strontium metasilicate (SrSiO3) [P-1] was studied in HSE06, where its computed bandgap energy equals 6.19 eV.

Within HSE06, CaB2C6 [Fmm2] is found to have a computed bandgap energy of 1.04 eV.

ZrTi2 [P6/mmm] was studied in r2SCAN, where its computed bandgap energy equals 0.00 eV.

Within r2SCAN, Dy4CoCd [F-43m] (remark: 4f levels left out) is found to have a computed bandgap energy of 0.00 eV.